Simulation summary

According to r2SCAN, USc2NbC4 (P2/m, no. 10) has an energy of formation of -0.6 eV per atom.
According to r²SCAN+rVV10, Na2AgInI6 (R3, no. 146) has a band centre from the valence band top (filled shells, I 5p) of -1.37 eV.
At the r2SCAN level, TaW3 (Cmmm, no. 65) shows a mean interband ε2 from 800 to 2500 nm of 37.
At the r2SCAN level, CaPd2P (Pnma) shows an energy of formation of -0.9 eV per atom.
According to r2SCAN, NbO2 (I41/a, no. 88) has a volume of 12 Å³ per atom.
At the r2SCAN level, Os3Sn7 (Im-3m) (remark: metallic, and in good metals electrons carry most of the heat) shows a bulk over shear modulus of 3.57, a longitudinal sound speed of 4.06 km/s, a transverse sound speed of 1.83 km/s, a mean sound speed of 2.07 km/s, a Debye temperature of 223 K and a minimum lattice thermal conductivity of 0.57 W/(m K).
According to r²SCAN shifted to the HSE06 gap, Li2PdF6 (P42/mnm) has an onset of direct absorption at 1 per μm of 4.49 eV, a theoretical onset above band gap of 0.21 eV, an onset of direct absorption at 10 per μm of 4.64 eV, a direct absorption at 589 nm of 0.00 per μm and an efficiency of an ideal solar cell 0.5 μm thick by direct absorption of 0.0 %.
At the r2SCAN level, La2PtSn2 (C2/m, no. 12) (remark: metallic, and in good metals electrons carry most of the heat) shows a bulk over shear modulus of 2.16, a longitudinal sound speed of 3.74 km/s, a transverse sound speed of 2.00 km/s, a mean sound speed of 2.23 km/s, a Debye temperature of 220 K and a minimum lattice thermal conductivity of 0.47 W/(m K).
According to r2SCAN, La2RhSn3 (Cm, no. 8) has a mean Bader charge (La) of 1.38 e, a mean Bader charge (Rh) of -1.21 e and a mean Bader charge (Sn) of -0.52 e.
At the r2SCAN level, Mn6BP (C2, no. 5) shows a resistivity times mean free path along worst axis of 65.4 ×10⁻¹⁶ Ω m².
At the r²SCAN+rVV10 level, RuSe2 (P21/m, no. 11) shows a hole mass (at 14° from c) of 0.32 m_e, a hole mass (at 14° from the normal to the bc plane) of 1.4 m_e and a hole mass (along b) of 1.8 m_e.
At the r2SCAN level, Y2MgAu4Al3 (P-4m2, no. 115) shows a states at Fermi level with spin-orbit coupling of 0.49 per eV per atom.
According to r2SCAN, SrCuAl (P4/nmm) has a field gradient Vzz (Sr) of 2.77 ×10²¹ V/m², a field gradient's asymmetry (Sr) of 0.00, a quadrupole coupling size (Sr) of 20.4 MHz, a highest NQR line (Sr) of 3.41 MHz, a field gradient Vzz (Cu) of 0.99 ×10²¹ V/m² and a field gradient's asymmetry (Cu) of 0.00.
At the r²SCAN+rVV10 level, BiTiAsO5 (P-1) shows an electrons per atom (filled shells, Bi 6s) of 1.7, a band centre from the valence band top (filled shells, Bi 6s) of -8.65 eV, an electrons per atom (filled shells, Bi 6p) of 1.4, a band centre from the valence band top (filled shells, Bi 6p) of -3.97 eV, an electrons per atom (filled shells, Ti 3d) of 2.0 and a band centre from the valence band top (filled shells, Ti 3d) of -3.60 eV.
According to r2SCAN, Fr2OsO2F4 (C2/m, no. 12) has an electron density of states mass of 9.8 m_e, an effective density of conduction states at 300 K of 7.7e+20 per cm³, a distance to the next conduction band of 0.06 eV, a hole mass of 38 m_e, a hole density of states mass of 31 m_e and an effective density of valence states at 300 K of 4.3e+21 per cm³.
At the r2SCAN level, CaAlSi (I41md, no. 109) shows a volume of 22 Å³ per atom.
At the r2SCAN level, EuMo6S8 (R-3) shows a plasma frequency of 1.23 eV, a rms Fermi velocity of 1.18 ×10⁵ m/s, a resistivity times mean free path of 44.1 ×10⁻¹⁶ Ω m², a lowest plasma frequency of 1.11 eV, a highest plasma frequency of 1.44 eV and a resistivity times mean free path along best axis of 32.2 ×10⁻¹⁶ Ω m².
At the r2SCAN level, FeAl3 (Cmcm, no. 63) shows a largest spin moment within a sphere of 0.95 μB.
According to r²SCAN shifted to the HSE06 gap, La2SiO4Te (Pbcm, no. 57) has a refractive index at long wavelengths of 2.31, an electronic permittivity of 5.34, a refractive index at 589 nm of 2.44, a birefringence at long wavelengths of 0.051, a birefringence at 589 nm of 0.053 and a Abbe number of 13.
At the HSE06 level, Cs4Pu3O10 (Amm2, no. 38) shows a theoretical band gap of 1.8 eV.
According to r2SCAN, Cu2Sc2O5 (Pna21, no. 33) has a mean Bader basin volume (Cu) of 10.3 Å³, a mean Bader basin volume (Sc) of 8.5 Å³ and a mean Bader basin volume (O) of 12.7 Å³.
At the r2SCAN level, Ca5Ga2Si (I4/mcm, no. 140) shows a mean Bader charge (Ca) of 1.29 e, a mean Bader charge (Ga) of -1.83 e and a mean Bader charge (Si) of -2.77 e.
According to r²SCAN shifted to the HSE06 gap, ordered LiMg0.5Cd0.5Cl3 (R3, no. 146) has an onset of direct absorption at 1 per μm of 5.47 eV, a theoretical onset above band gap of 0.08 eV, an onset of direct absorption at 10 per μm of 5.98 eV, a direct absorption at 589 nm of 0.00 per μm and an efficiency of an ideal solar cell 0.5 μm thick by direct absorption of 0.0 %.
At the r2SCAN level, TbAu3Al7 (R-3c, no. 167) shows a unscreened plasma energy of free electrons of 3.63 eV, a least unscreened plasma energy over polarisations of 2.38 eV, a lowest plasmon of 15.59 eV, a sunlight absorbed by an opaque piece of 43 %, a daylight through a 10 nm film of 14 % and a width of hyperbolic range of 0.00 eV.